Computed values

| compound | space group | theory | lowest zone-center optical phonon frequency (negative if imaginary) [1/cm] |
|---|---|---|---|
| Ag3 Ni2 Zr1 | No. 191 | PBEsol | -76.85 |